Simulation summary

Calculations on BaAs₂O₆ (P-31m) (temperature: 300) with r2SCAN yield a largest eigenvalue of κ_lat (r2SCAN, phonon BTE, T = 300 K) of 13.90 W/mK, an average lattice thermal conductivity κL at 300 K without isotope scattering (Boltzmann transport equation, r2SCAN) of 11.11 W/mK, a four-phonon scattering fraction for heat-carrying modes at 300 K from the Boltzmann transport equation with r2SCAN of 4.3 %, a r2SCAN BTE mean free path Λ50 at 50% thermal conductivity accumulation at 300 K of 20.9 nm, an aa component of the lattice thermal conductivity tensor at 300 K (BTE with r2SCAN force constants) of 13.90 W/mK and a component of the lattice thermal conductivity tensor along b at 300 K (DFT-r2SCAN, BTE) of 13.90 W/mK.
Calculations on the Ni₇O₈ (311) surface (Fm-3m) with r2SCAN (remark: may be polar) yield a γ_surf of 1.75 J m⁻².